Calculated properties

Crystal & Space group & Case & Functional & Remark & E$_{vac}$ − E$_{VBM}$ [eV] \\
\hline
YGaAl$_2$N$_4$ & C2/m & (010) facet, 7.7 Å film & HSE & doubtful: the cells may differ in a second way, such as a distortion that only some of them made, so their differences needn't come from the stated change & 4.72 \\
In$_2$AlSb$_3$ & I$\bar{4}$m2 & (100) facet, 6.8 Å film & PBE+D3(BJ) & - & 4.51 \\